Simulation summary

Within PBE+D3(BJ), a two-dimensional (2D) nanosheet of ordered MoS₀.₅Se₁.₅ (space group Cm) (3-layer slab) (remark: doubtful) is found to have an electron band mass of 0.70 mₑ.

Within PET-OMat-S (machine-learned potential), a (11-20) slab of PtSeTe (space group P3m1) (5.9-Å-thick slab) is found to have an E_surf of 0.66 J m⁻².